DFT results

## tetragonal (P42/nmc) phase of HfO₂ doped with Ca on 3.12% of cation sites, with 1.56% of the O sites vacant for charge compensation, epitaxial constraint: polar phase (111), biaxial strain -2%, orientation of lowest energy for this phase, 1 SQS, Hf₃₁CaO₆₃
r²SCAN results
remark: the same calculation in r2SCAN+rVV10 missed its lab check; the tetragonal cell is distorted, and is tetragonal only on average; functionals disagree widely
mean static dielectric constant at fixed strain: 38.7
static κ normal to the film at fixed strain, fourfold axis about 55° off the film normal: 50.2
minimum principal value of the static relative permittivity tensor at fixed strain: 16.4
intermediate principal component of the static permittivity tensor (clamped): 34.8
largest eigenvalue of the static dielectric tensor at fixed strain: 65.1